As measured, ZrNiSn (F-43m) has a band gap of 0.66 eV (half-Heusler, single crystal, ARPES).
Q: What does G0W0@HSE06 give for ZrNiSn half-Heusler (on the r2SCAN structure)?
A: The calculated band gap E_g is 0.77 eV.

Q: What does r2SCAN give for CaAuGaAl2 (I4mm)?
A: The Au quadrupolar coupling magnitude is 214 MHz and the position of the highest-frequency peak in the gold NQR spectrum is 107 MHz.